Computed values

bare W(110), surface W atom (bonded to 10 W, and to Al of the adsorbate; level with the adsorbate-free surface's top heavy atom; W-W 2.64 to 3.30 Å, W-adsorbate Al 2.70 Å; one of 2 alike) beside the adsorbed product of the step AlMe3 → AlMe2* + Me*, coverage 0.88 per nm² / r2SCAN ΔSCF on r2SCAN+rVV10 geometries (remark: its lab check passed, but had no case like this; the product may have lower forms) / W 4f7/2 core-level binding energy relative to E_F (calibrated against one experimental peak) 30.90 eV / W 4f7/2 CLS relative to the substrate component -0.49 eV / ΔBE_initial(W 4f7/2) vs. substrate peak -0.36 eV / final-state relaxation term in BE(W 4f7/2) − BE(substrate W 4f7/2) -0.13 eV